{"formula": "CdSiN2", "sg": "Pna21", "case": "interstitial Ag", "xc": "r2SCAN, against HSE06's band edges", "ionisation energy of the defect's deepest level with respect to the closer band edge [eV]": 0.29}
{"formula": "CsCu2ZnGe", "sg": "P4/nmm", "xc": "r2SCAN+rVV10", "enthalpy of formation [eV per atom]": -0.03}
{"formula": "As3Ba2La2(0001)", "sg": "R-3m", "xc": "r2SCAN+rVV10", "work function [eV]": 2.88}
{"formula": "TlPa3O8", "sg": "R-3m", "case": "(0001) surface", "xc": "r2SCAN+rVV10", "remark": "may be polar", "specific surface energy [J/m2]": 1.23}
{"formula": "N4Si2W", "sg": "P-6m2", "xc": "HSE06 hybrid DFT", "calculated lowest direct bandgap [eV]": 2.85, "calculated band gap with SOC [eV]": 2.49}
{"formula": "CuP2O6", "sg": "C2/c", "case": "(110) surface", "xc": "r2SCAN+U+rVV10", "specific surface energy [J/m2]": 0.63}
{"formula": "AsGeTa5W17", "sg": "I4mm", "xc": "r2SCAN meta-GGA", "mean atomic volume [Å³ per atom]": 16.6}
{"formula": "PbB2O4", "sg": "R3c", "xc": "r2SCAN meta-GGA", "remark": "with spin-orbit coupling", "energy relative to competing phases [meV per atom]": 46}
{"formula": "Zn5S3F4", "sg": "C2221", "xc": "r2SCAN with spin-orbit coupling", "Rashba contribution to the spin texture at the conduction band edge (r2SCAN) [%]": 0.00, "r2SCAN VBM valley splitting [meV]": 0.000}
{"formula": "CsNaZr6Co2P4S4", "sg": "R-3m", "xc": "r2SCAN meta-GGA", "mass per unit volume [g cm⁻³]": 5.07, "energy relative to competing phases [meV per atom]": 99, "cohesive energy (E_coh) [eV per atom]": 5.35, "electronic DOS g(EF) [per eV per atom]": 0.21}
{"formula": "As4Cs4HfLi2Mg", "sg": "I-42m", "xc": "optB86b-vdW", "mean atomic volume [Å³ per atom]": 29.6}
{"formula": "ZnPtO2", "sg": "Pmmm", "xc": "r2SCAN meta-GGA", "total magnetic moment per atom [μ_B/atom]": 0.00}
{"formula": "Fe3NiZr2", "sg": "P-43m", "xc": "r2SCAN meta-GGA", "K0 [GPa]": 136}
{"formula": "GeHf3", "sg": "I-4", "xc": "r2SCAN meta-GGA", "mass per unit volume [g cm⁻³]": 12.42, "energy relative to competing phases [meV per atom]": 23, "cohesive energy (E_coh) [eV per atom]": 6.26, "electronic DOS g(EF) [per eV per atom]": 0.78}
{"formula": "CuK2Te4V(013)", "sg": "Fddd", "xc": "r2SCAN+rVV10", "specific surface energy [J/m2]": 0.25}
{"formula": "ZrBr3 (zirconium(III) bromide)", "sg": "P63/mcm", "case": "(10-10) face", "xc": "r2SCAN meta-GGA", "Ead (intact H2O, r2SCAN) [eV]": -0.12}
{"formula": "CsGa2Sb4Ta8", "sg": "P4/mmm", "xc": "r2SCAN meta-GGA", "remark": "the magnetic order is undecided", "largest site-resolved magnetic moment [μB]": 0.14, "magnetisation μ0M [T]": 0.04, "unsigned degree of spin polarisation at EF [%]": 7}
{"formula": "LaCuOTe (lanthanum copper oxytelluride)", "sg": "P21/m", "xc": "r2SCAN meta-GGA", "mass per unit volume [g cm⁻³]": 7.02, "cohesive energy (E_coh) [eV per atom]": 5.32}
{"formula": "Mn4N3", "sg": "Cmmm", "xc": "r2SCAN meta-GGA", "mass per unit volume [g cm⁻³]": 6.14, "energy relative to competing phases [meV per atom]": 29, "cohesive energy (E_coh) [eV per atom]": 4.45, "electronic DOS g(EF) [per eV per atom]": 0.32}
{"formula": "Ba2XeO6", "sg": "P-3m1", "xc": "HSE06 hybrid DFT", "calculated lowest direct bandgap [eV]": 3.78, "calculated band gap with SOC [eV]": 3.74}
{"formula": "stannite-type Cu2SiTe4Zn", "xc": "DFT (PBEsol)", "enthalpy of formation [eV per atom]": -0.14}
{"formula": "Al3CaFe2", "sg": "P6/mmm", "xc": "r2SCAN meta-GGA", "calculated bandgap [eV]": 0.00}
{"formula": "Cu2Se4SiSr", "sg": "I-42m", "xc": "HSE06 with spin-orbit coupling", "offset of the lowest direct bandgap above the fundamental bandgap (HSE06 hybrid functional with spin–orbit interaction) [eV]": 0.00, "SOC-induced band gap narrowing (HSE06) [eV]": 0.00}
{"formula": "HfO6Pb2", "sg": "P42/mnm", "xc": "r2SCAN meta-GGA", "mean atomic volume [Å³ per atom]": 13.6}
{"formula": "KNa10Al11O22", "sg": "Cm", "xc": "r2SCAN meta-GGA", "total magnetic moment per atom [μ_B/atom]": 0.00}
{"formula": "O5SbV", "sg": "P2/c", "xc": "r2SCAN+rVV10", "K0 [GPa]": 152}
{"formula": "B2BaFHO8Si2", "sg": "P1", "xc": "r2SCAN meta-GGA", "r2SCAN high-frequency relative permittivity": 2.76}
{"formula": "CLaO7Re", "sg": "P21/c", "xc": "r2SCAN+rVV10", "calculated bandgap [eV]": 4.12}
{"formula": "KLuO12Pb5", "sg": "C2/m", "xc": "r2SCAN+rVV10", "mean atomic volume [Å³ per atom]": 16.1}
{"formula": "BaSc2Zr2C3", "sg": "P21/m", "xc": "r2SCAN meta-GGA", "mean atomic volume [Å³ per atom]": 22.5}
{"formula": "Cd5F12H2", "sg": "C2/m", "xc": "HSE06+D3", "total magnetic moment per atom [μ_B/atom]": 0.00}
{"formula": "NbO(PO4) (niobium oxide phosphate)", "sg": "P212121", "xc": "HSE06 hybrid DFT", "calculated bandgap [eV]": 4.07}